Calculated properties

We ran ωB97M-V//ωB97X-D3(BJ) on gaseous Ti(NCO)4 (name: tetrakis(isocyanato)titanium) (remark: not checked against measurements) and found that its vertical ionization energy is 11.02 eV, its adiabatic ionization energy is 10.59 eV, its vertical electron affinity is 2.42 eV and its adiabatic electron affinity is 3.15 eV.
We ran ωB97M-V//ωB97X-D3(BJ) on gaseous CrO2F2 (name: difluorodioxochromium) (remark: not checked against measurements; unsure, as CCSD(T) disagrees; the double hybrid and the other functionals disagree; spin-contaminated) and found that its vertical ionization energy is 12.87 eV and its adiabatic ionization energy is 12.44 eV.
We ran r2SCAN-D4//ωB97X-D3(BJ) on gaseous Si(CF3)F (name: fluoro(trifluoromethyl)silicon) (remark: not checked against measurements) and found that its vertical ionization energy is 9.91 eV, its adiabatic ionization energy is 9.42 eV, its vertical electron affinity is 1.39 eV and its anion vertical detachment energy is 1.74 eV.
When gaseous CoH2F (name: fluorodihydridocobalt) is calculated with r2SCAN-D4//ωB97X-D3(BJ) (remark: not checked against measurements; the double hybrid and the other functionals disagree; a ground state's spin is unsure; a species has a lower, rearranged form), the vertical ionization energy is 9.69 eV.
We ran B2GP-PLYP-D3(BJ)//ωB97X-D3(BJ) on gaseous Pd(OAc)2 (name: bis(acetato)palladium) (remark: not checked against measurements) and found that its vertical ionization energy is 9.46 eV, its adiabatic ionization energy is 9.36 eV, its vertical electron affinity is 0.94 eV, its adiabatic electron affinity is 2.11 eV and its anion vertical detachment energy is 3.57 eV.
We ran r2SCAN-D4//ωB97X-D3(BJ) on gaseous CO (name: carbon monoxide) (remark: this method's mean absolute error is over its lab check's limit) and found that its vertical ionization energy is 13.84 eV.
When gaseous Ir(Me-amd)(C2H4)2 (name: (N,N'-dimethylacetamidinato)bis(ethylene)iridium) is calculated with B2GP-PLYP-D3(BJ)//ωB97X-D3(BJ) (remark: not checked against measurements), the vertical ionization energy is 7.10 eV, the adiabatic ionization energy is 6.85 eV, the adiabatic electron affinity is -0.23 eV and the anion vertical detachment energy is 2.03 eV.
When gaseous Si(OEt)2 (name: diethoxosilicon) is calculated with B2GP-PLYP-D3(BJ)//ωB97X-D3(BJ) (remark: not checked against measurements), the vertical ionization energy is 8.93 eV and the adiabatic ionization energy is 8.22 eV.
When gaseous [Al(NMe2)3]2 (name: tris(dimethylamido)aluminium dimer) is calculated with PBE0-D3(BJ)//ωB97X-D3(BJ), the vertical ionization energy is 6.83 eV.
We ran CCSD(T)//ωB97X-D3(BJ) on gaseous BMeBr2 (name: dibromo(methyl)borane) and found that its vertical ionization energy is 10.56 eV and its adiabatic ionization energy is 10.19 eV.
We ran ωB97M-V//ωB97X-D3(BJ) on gaseous GeH2(thf) (name: dihydrido(tetrahydrofuran)germanium) (remark: not checked against measurements) and found that its vertical ionization energy is 7.88 eV, its adiabatic ionization energy is 7.07 eV, its adiabatic electron affinity (the anion is in loosely held pieces) is 0.57 eV and its anion vertical detachment energy (the anion is in loosely held pieces) is 1.28 eV.
We ran PBE0-D3(BJ)//ωB97X-D3(BJ) on gaseous LaEtCl2 (name: dichloro(ethyl)lanthanum) (remark: not checked against measurements) and found that its vertical ionization energy is 8.49 eV, its adiabatic ionization energy is 7.52 eV, its vertical electron affinity is 0.85 eV, its adiabatic electron affinity is 0.98 eV and its anion vertical detachment energy is 1.22 eV.
When gaseous LaMeCl2 (name: dichloro(methyl)lanthanum) is calculated with PBE0-D3(BJ)//ωB97X-D3(BJ) (remark: not checked against measurements), the vertical ionization energy is 8.85 eV, the adiabatic ionization energy is 8.04 eV, the vertical electron affinity is 1.13 eV, the adiabatic electron affinity is 1.18 eV and the anion vertical detachment energy is 1.30 eV.
We ran CCSD(T)//ωB97X-D3(BJ) on gaseous CFClBr2 (name: dibromochlorofluoromethane) and found that its vertical ionization energy is 10.81 eV.
When gaseous WOF4(AsH3) (name: (arsine)tetrafluorooxotungsten) is calculated with PBE0-D3(BJ)//ωB97X-D3(BJ) (remark: not checked against measurements), the vertical ionization energy is 11.16 eV, the adiabatic ionization energy is 9.68 eV, the vertical electron affinity is 1.44 eV, the adiabatic electron affinity is 2.02 eV and the anion vertical detachment energy is 2.67 eV.
When gaseous GeH2I (name: iodogermyl radical) is calculated with B2GP-PLYP-D3(BJ)//ωB97X-D3(BJ) (remark: not checked against measurements), the vertical ionization energy is 8.38 eV, the adiabatic ionization energy is 7.62 eV and the adiabatic electron affinity is 2.44 eV.